Computed values

Calculations on Hf3InN [Pm-3m] with DFT (r2SCAN) yield a magnetic moment per atom of 0.00 μB/atom.
With DFT (r2SCAN), we obtain for Na4BaO3 [P3m1] a magnetic moment per atom of 0.00 μB/atom.
Calculations on LiMn2Sb2 [P-3m1] with DFT (r2SCAN) yield a magnetic moment per atom of 0.00 μB/atom.
With DFT (r2SCAN), we obtain for Na4CuO4 [P-1] a magnetic moment per atom of 0.00 μB/atom.